Simulation summary

r2SCAN gives an Al_i center in Fe4Pt (space group I4/m, no. 87) a voltage for one added Al atom of -1.24 V, a volume that one added Al atom takes up of 22.6 Å³ and a change of the cell's net moment with one Al atom added of -1.26 μB.

r2SCAN predicts that interstitial Al in Mn4Ni15Ga (space group P4/mmm) has a voltage for one added Al atom of -0.69 V, a volume that one added Al atom takes up of 20.8 Å³ and a change of the cell's net moment with one Al atom added of -0.49 μB.

r²SCAN+rVV10 gives an Al_i center in Hg2CdTe3 (space group Cc, no. 9) a voltage for one added Al atom of -0.37 V, a volume that one added Al atom takes up of 31.3 Å³ and a change of the cell's net moment with one Al atom added of 0.00 μB.

r2SCAN gives an Al_i center in Zr8C4O3 (space group C2/m, no. 12) (remark: with one O atom pushed out of its site) a voltage for one added Al atom of -1.10 V and a volume that one added Al atom takes up of 16.9 Å³.

r2SCAN predicts that an Al_i center in ilmenite LiNbO3 (remark: with one Li atom pushed out of its site) has a voltage for one added Al atom of 0.22 V and a volume that one added Al atom takes up of -9.5 Å³.

r2SCAN predicts that an Al_i center in Ti3ZnN (space group Cmcm, no. 63) (remark: with one Zn atom pushed out of its site) has a voltage for one added Al atom of -0.74 V and a volume that one added Al atom takes up of 20.0 Å³.

r2SCAN gives an Al_i center in orthorhombic In2Mo3O12 a voltage for one added Al atom of 0.38 V, a volume that one added Al atom takes up of 2.7 Å³ and a change of the cell's net moment with one Al atom added of 1 μB.

r2SCAN predicts that an Al_i center in Ni5B2 (space group C2/c, no. 15) has a voltage for one added Al atom of -0.43 V, a volume that one added Al atom takes up of 14.8 Å³ and a change of the cell's net moment with one Al atom added of 0.00 μB.